Computed values

trigonal tin lead silicide Sn$_3$Pb$_2$Si$_3$ (space group P3m1), biaxial ε$_∥$ = +0.5%, (10$\bar{1}$0) plane by PET-MAD-S 1.6+D3(BJ) (machine-learned potential) → lowest zone-centre optic mode frequency (negative when imaginary) 31.50 cm⁻¹
orthorhombic AsTe$_3$ (space group Pmmm), constrained to the SbTe$_3$ lattice by PET-MAD-S 1.6 (machine-learned potential) → lowest zone-centre optic mode frequency (negative when imaginary) -89.33 cm⁻¹